DFT results

Calculations on Ti5Fe3 (No. 123) with r²SCAN yield a worst-axis ρ0λ of 28.9 ×10⁻¹⁶ Ω m² and a transport spin polarisation of 0.0 %. With r²SCAN, we obtain for Pd8InSb2 (No. 8) a worst-axis ρ0λ of 22.4 ×10⁻¹⁶ Ω m².